Simulation summary

Task: estimate the DFT-r2SCAN result for the Mg-Mg pair (Mg_{Hf}–Mg_{Hf}) in monoclinic HfO2 (remark: the host may rearrange around Mg_Hf–Mg_Hf(0)).
Answer: E_bind for (Mg_{Hf}–Mg_{Hf})[0] formed from Mg_{Hf}[0] + Mg_{Hf}[0] (energy released on pairing) 0.83 eV